Simulation summary

Within PET-OMat-S (machine-learned potential), neutral Ni_Y in GaNi2Y (space group #194) (32-atom cell, from the pure elements) is found to have a formation energy E_f of 2.93 eV. Zn_Al in AlAsGa3P3 (space group #25) (1 in 4) was studied in SevenNet-l3i5 (machine-learned potential), where its energy of substitution equals 0.69 eV. Within PBEsol, a (10-10)-oriented La6RuSn2 surface (space group #189) (21.8 Å film) is found to have a theoretical bandgap energy of 0.00 eV. Within r2SCAN, a neutral Ca-on-Ba antisite in BaCaAu2As2 (space group P-3m1) (24-atom cell) is found to have an average outward relaxation of the first-neighbor shell around the defect of -0.060 Å and a greatest distance moved by any host atom of 0.074 Å. Within r2SCAN, the (110) surface of YNiCu (space group Pmma) (9.4 Å film) is found to have a theoretical bandgap energy of 0.00 eV. Within PET-OMAD-S (machine-learned potential), NbO10Ta2V (space group #6) is found to have a mean atomic volume of 16.9 A^3/atom. Within PBEsol, Pb_Al in chalcopyrite AlCuTe2 (1 in 8) is found to have an energy of substitution of 1.29 eV. a (0 1 0)-oriented Ca2Rh2Sb surface (space group #15) (11.3 Å film) was studied in HSE06, where its theoretical bandgap energy equals 0.00 eV. Within LDA, a neutral Ge vacancy (site 3 of 3) in Ca2Cu3ZnGe4 (space group P-4m2) (30-atom cell, from the pure elements) (remark: doubtful: it includes the strain energy of another functional's geometry) is found to have a formation energy E_f of 2.32 eV. FeMn3 (space group #139) was studied in PBEsol (remark: doubtful), where its theoretical bandgap energy equals 0.00 eV. a (1 0 0)-oriented BGa2N2P surface (space group #44) (8.0 Å film) was studied in HISS, where its E_vac − E_CBM equals 3.43 eV. Neutral Au_Zr (11-fold site) in AuBi2Zr6 (space group #157) (27-atom cell, from the pure elements) was studied in PBEsol, where its formation energy E_f equals 1.31 eV. LaNiAuSn2 (space group Cmme) was studied in r2SCAN, where its N(E) within ~0.4 eV of E_F equals 0.398 states/eV per atom. Within HSE06, S substituting for As (site 2 of 2) in Ga6P3As2Sb (space group Cm) (1 in 6) is found to have a theoretical largest energy gap near the Fermi level of 1.065 eV and a theoretical HOMO-LUMO energy gap ΔE_HL of 0.000 eV. a (0 1 0)-oriented Mo3NbTi2 surface (space group #38) (8.7 Å film) was studied in r2SCAN+SOC, where its theoretical bandgap energy equals 0.00 eV. Br6CuLiRu (space group #146) was studied in r2SCAN+rVV10 (remark: doubtful: it includes the strain energy of another functional's geometry), where its E_f equals -0.91 eV atom⁻¹. Neutral Va_Sr in Pd2SrZr (space group #123) (32-atom cell) was studied in HSE06, where its N(E) within ~0.4 eV of E_F equals 0.497 states/eV per atom. A neutral Pt-on-Mg antisite in Sr2MgPt4Ga3 (space group P-4m2) (40-atom cell) was studied in WC, where its N(E) within ~0.4 eV of E_F equals 0.451 states/eV per atom. Within PBEsol, N_O (site 1 of 2) in FeMn2MoO6 (space group #146) (1 in 24) is found to have a N(E) within ~0.4 eV of E_F of 0.581 states/eV per atom, a spin polarization around the Fermi energy of -38.38 %, a total spin magnetic moment of the cell of 36.11 Bohr magnetons and a maximum site-projected spin moment of 3.540 Bohr magnetons. a (10-10)-oriented AgSnY surface (space group #186) (12.1 Å film) was studied in r2SCAN, where its mean nearest-neighbor separation equals 2.893 Å, its slab thickness between the outermost nuclei equals 10.94 Å and its min. internuclear distance equals 2.790 Å. a (1 0 0)-oriented orthorhombic NiSe2 surface (12.1 Å film) was studied in MS-PBEl, where its vacuum work function equals 4.91 eV. Within PBEsol, Sn_P in CrVO4-type O4PV (space group #63) (1 in 6) (remark: not the ground state) is found to have a N(E) within ~0.4 eV of E_F of 0.421 states/eV per atom, a spin polarization around the Fermi energy of 99.24 %, a total spin magnetic moment of the cell of 11 Bohr magnetons and a maximum site-projected spin moment of 1.571 Bohr magnetons. Within r2SCAN, Ta substituting for K in rhombohedral KNbO3 (space group R3m) (1 in 7) is found to have an energy of substitution of 3.08 eV. Sr substituting for Y in YCuSe2 (space group P21/c) (1 in 8) was studied in r2SCAN+SOC (remark: doubtful: it includes the strain energy of another functional's geometry), where its energy of substitution equals 1.06 eV.